First-principles data

compound & symmetry & case & theory & remark & direction-averaged residual resistivity per atomic percent in the dilute limit [μΩ cm per at.%] \\
\hline
tetragonal Ru2Al3 & #139 & off-center F on the Al site, Al (2a) site & RPBE + defect scattering theory & not checked against measurements & 67.7 \\